Simulation summary

DFT (LDA) predicts that perovskite SrZrO3:Sn (6 Sn_Zr per 8 f.u.) (single SQS, relaxed to zero stress) (remark: not checked against measurements) has a total energy minus the combined energy of 0.25 SrZrO3 and 0.75 SrSnO3, each in the perovskite structure of -32.4 meV per formula unit.